Crystal, Symmetry, Theory, Shear modulus [GPa], Young's modulus [GPa]
In2Te2S, "Imm2, No. 44", DFT (r2SCAN), 12, 30
MgZnTeS, "R3m, No. 160", r²SCAN+rVV10, 22, 57
Na2ZnSnS4, "Pc, No. 7", DFT (r2SCAN), 12, 31
Hf4Bi3Te, "Pmmn, No. 59", r²SCAN+D4, 24, 61
TaNbS4, "Pmmn, No. 59", r²SCAN+D4, 31, 76
Ag8Cu8Hg7NiGe8S32, C2, DFT (r2SCAN), 22, 60
CaPdIn4, Cmcm, r²SCAN+rVV10, 29, 75
Cs3AgSe2, "R-3c, No. 167", r²SCAN+rVV10, 4, 11